| Compound | Space group | Method | Remark | Mixing energy relative to Ti2MoNi and Al2MoNi in the P4/mmm structure [meV atom⁻¹] |
|---|---|---|---|---|
| Ni3Mo3AlTi5 | Cmm2 | SG4 | doubtful: the cell and its end members may not have kept one structure | 0.241 |